Task: estimate the WC result for a neutral Rh vacancy in RhPt$_2$ in P$\bar{3}$m1, no. 164 (under +1.5% of biaxial strain in the (0001) plane ({111} on the underlying cubic axes), 27-atom cell, Rh-rich) (remark: doubtful: it includes the strain energy of another functional's geometry).
Answer: formation energy E$_f$ 1.87 eV